Simulation summary

Q: What does GGA-PBEsol give for tetragonal intermetallic La₂FeIr₄Sn₃ (P4̄m2)?
A: The bulk modulus is 142 GPa.

Q: What does PET-MAD-S 1.6 (machine-learned potential) give for trigonal Cd₆Zn₂Se₅Te₃ (P3m1)?
A: The cell volume per atom is 29.5 Å^3/atom.

Q: What does r²SCAN give for Pb6Si3C (I-4m2)?
A: The E_f is 0.51 eV/atom.

Q: What does HSE give for Zn3InGaSe6 (R3)?
A: The computed Eg^dir is 2.037 eV and the directionally averaged hole effective mass (harmonic mean) is 0.429 m0.

Task: estimate the r²SCAN+D3(BJ) result for trigonal KNaZnCdBiSb (P3m1).
Answer: density of states within about 0.2 eV of the Fermi energy 0.049 states/eV per atom

Task: estimate the LDA result for trigonal intermetallic Ni₂PdSn₂ (P3m1) ((0001) biaxial strain, ε∥ = +1.5%, ε⊥ = 0).
Answer: density of states within about 0.2 eV of the Fermi energy 0.471 states/eV per atom

Q: What does vdW-DF2 give for monoclinic HfSbTe₄ (C2/m)?
A: The E_f is -0.39 eV/atom.

Task: estimate the GGA-PBEsol result for hexagonal intermetallic NpAlGa (P6/mmm) (P6/mmm-ordered, unlike-pair fraction 20%).
Answer: cell volume per atom 18.0 Å^3/atom

Task: estimate the LDA result for BaSrAl4S4Se4 (C222) (remark: doubtful: it includes the strain energy of another functional's geometry).
Answer: E_f -1.49 eV/atom

Q: What does HSE give for orthorhombic intermetallic FeGa₂ (Fddd)?
A: The cell parameter along the b axis is 7.925 Å, the lattice constant c is 8.384 Å, the density is 8.471 g/cm³ and the mean distance to the closest neighbouring atom is 2.466 Å.

Q: What does GGA-PBEsol give for monoclinic intermetallic Co₂PdCu₂ (C2/m)?
A: The net magnetization is 0.68 μ_B/atom.

Task: estimate the r²SCAN result for TaNb3B4 (Pm-3m) (-0.8% uniaxial strain along [110]).
Answer: density of states within about 0.2 eV of the Fermi energy 0.209 states/eV per atom, total energy per atom referenced to zero strain 0.857 meV per atom and σ_uniaxial (tensile > 0) -2.878 GPa

Q: What does GGA-PBEsol give for cubic intermetallic TiCoCuIr (F4̄3m)?
A: The computed Eg is 0.00 eV.

Task: estimate the HSE result for trigonal MgHfN₂ (magnesium hafnium nitride) (P3m1) (-0.5% equibiaxial strain in (112̄0)).
Answer: computed Eg 3.48 eV

Q: What does PET-OMat-S (machine-learned potential) give for tetragonal AgIn₂PSe₂ (I4̄m2) (remark: without LO-TO splitting)?
A: The highest-frequency Γ mode without LO–TO splitting is 294 cm-1.

Task: estimate the HSE result for tetragonal Fe₈Li₃ZnGe₄ (iron lithium zinc germanide) (I4/mmm) (remark: doubtful: the cell isn't fully relaxed).
Answer: cell volume per atom 14.0 Å^3/atom

Q: What does TM give for tetragonal GdMnSi (gadolinium manganese silicide) (P4/nmm)?
A: The density of states within about 0.2 eV of the Fermi energy is 0.575 states/eV per atom, the spin polarisation of the electronic states near the Fermi level is -5.65 % and the maximum site-projected spin moment is 6.898 Bohr magnetons.

Task: estimate the r²SCAN+D3(BJ) result for β-acetonitrile (methyl cyanide) (Cmc2₁) (remark: doubtful).
Answer: directionally averaged hole effective mass (harmonic mean) 1.846 m0

Q: What does rMGGAC give for tetragonal rutile vanadium(IV) oxide (remark: doubtful: the run may have ended in a false, metastable or unconverged electronic or spin state)?
A: The density of states within about 0.2 eV of the Fermi energy is 0.472 states/eV per atom.

Q: What does HISS give for cubic intermetallic Nb₇Co (Im3̄m)?
A: The computed Eg is 0.00 eV.

Task: estimate the SevenNet-0 (machine-learned potential) result for SnTiCl6 (Fm-3m).
Answer: bulk modulus 28 GPa

Task: estimate the WC result for trigonal CrRu₂MoN₄ (chromium ruthenium molybdenum nitride) (P3m1).
Answer: density of states within about 0.2 eV of the Fermi energy 0.693 states/eV per atom

Q: What does r²SCAN+D3(BJ) give for skippenite (Bi2Se2Te) (R-3m) (+4.5% biaxial strain in the (11-20) plane)?
A: The average electron effective mass is 0.17 m0.

Q: What does vdW-DF2 give for hexagonal InB₂N₃ (P6₃/m) (pressure: 1 GPa)?
A: The cell volume per atom is 12.0 Å^3/atom.